Computed values

1. TiNi2Al (Fm-3m): r²SCAN electronic density of states near the Fermi level (within about 0.2 eV) 0.811 states/eV per atom, mean Fermi speed 3.259 10⁵ m/s
2. Ga2Al2N2AsP (P2), +1.5% biaxial strain in the (001) plane, other dimensions held: GGA-PBE (remark: doubtful) electronic density of states near the Fermi level (within about 0.2 eV) 0.102 states/eV per atom
3. Ta2VW3 (Cmmm): r²SCAN electronic density of states near the Fermi level (within about 0.2 eV) 0.744 states/eV per atom
4. Ti4CN3 (C2/m), ε_[100] = +1.6%, uniaxial: GGA-PBEsol electronic density of states near the Fermi level (within about 0.2 eV) 0.356 states/eV per atom, strain energy 3.408 meV per atom, uniaxial tensile stress (negative in compression) 7.392 GPa
5. HfAl (P-6m2), ε_[1-100] = +1%, uniaxial: vdW-DF-cx electronic density of states near the Fermi level (within about 0.2 eV) 1.087 states/eV per atom, mean Fermi speed 3.737 10⁵ m/s, strain energy 0.329 meV per atom, uniaxial tensile stress (negative in compression) 0.614 GPa
6. NbWSe2Te2 (P3m1), +3% (0001) biaxial strain, out-of-plane dimension fixed: optB88-vdW electronic density of states near the Fermi level (within about 0.2 eV) 0.595 states/eV per atom, strain energy 21.95 meV per atom, half-trace of the in-plane stress tensor (compression negative) 4.400 GPa
7. Ru3Pt (P-6m2): LDA electronic density of states near the Fermi level (within about 0.2 eV) 1.024 states/eV per atom
8. Ti3NbN4 (Cmmm): GGA-PBE electronic density of states near the Fermi level (within about 0.2 eV) 0.421 states/eV per atom
9. L12-ordered Fe3Pt: BLYP electronic density of states near the Fermi level (within about 0.2 eV) 1.076 states/eV per atom, mean Fermi speed 3.273 10⁵ m/s, spin polarization near E_F -51.01 %, maximum local spin moment 2.659 Bohr magnetons [observed: ordered moment 2.7 μB (Cu3Au type, for Fe, 4.2 K, atomically ordered)]
10. InGa2Bi3 (P3m1), (0001)-plane biaxial strain: +0.8%: r²SCAN electronic density of states near the Fermi level (within about 0.2 eV) 0.077 states/eV per atom
11. MoNb2N3 (P-3m1): r²SCAN electronic density of states near the Fermi level (within about 0.2 eV) 0.553 states/eV per atom
12. SnCSi (C2/m): LAK electronic density of states near the Fermi level (within about 0.2 eV) 0.052 states/eV per atom
13. MoWP2Cl2 (P-6m2): PBE+D3(BJ) electronic density of states near the Fermi level (within about 0.2 eV) 0.741 states/eV per atom
14. Cu2TlSe2 (I4/mmm), (100)-plane biaxial strain: -2.4%: GGA-PBE electronic density of states near the Fermi level (within about 0.2 eV) 0.509 states/eV per atom, strain energy 5.602 meV per atom, half-trace of the in-plane stress tensor (compression negative) -1.743 GPa
15. BiSb3Se2Te4 (Imm2), pressurized to 1 GPa: GGA-PBEsol electronic density of states near the Fermi level (within about 0.2 eV) 0.592 states/eV per atom
16. TaNbCN (R3m), (10-10)-plane biaxial strain: -1%: GGA-PBEsol electronic density of states near the Fermi level (within about 0.2 eV) 0.299 states/eV per atom, mean Fermi speed 7.849 10⁵ m/s, strain energy 4.475 meV per atom, half-trace of the in-plane stress tensor (compression negative) -6.489 GPa
17. rock-salt SiC (Fm-3m): r2SCAN+D3(BJ) electronic density of states near the Fermi level (within about 0.2 eV) 0.118 states/eV per atom
18. Sn3Si2C3 (Pm): PBE+D3 electronic density of states near the Fermi level (within about 0.2 eV) 0.060 states/eV per atom
19. Co3NiB2 (Fmm2), ε_[010] = +1.5%, uniaxial: WC electronic density of states near the Fermi level (within about 0.2 eV) 1.179 states/eV per atom, spin polarization near E_F -50.36 %, maximum local spin moment 0.844 Bohr magnetons
20. Mn2FePt3 (Pmmm), on the lattice of Mn2FeNi3: LAK electronic density of states near the Fermi level (within about 0.2 eV) 1.071 states/eV per atom
21. Au2PbP2 (Cmcm): r2SCAN+SOC electronic density of states near the Fermi level (within about 0.2 eV) 0.294 states/eV per atom
22. RuIrNiAl (R3m): LDA electronic density of states near the Fermi level (within about 0.2 eV) 1.160 states/eV per atom
23. α-MnTe (P63/mmc), ε_[0001] = -3%, uniaxial: GGA-PBE (remark: doubtful) electronic density of states near the Fermi level (within about 0.2 eV) 0.201 states/eV per atom
24. WMo2Pt6 (C2/m), -2.4% axial strain along [001] at fixed cross-section: SCAN electronic density of states near the Fermi level (within about 0.2 eV) 0.507 states/eV per atom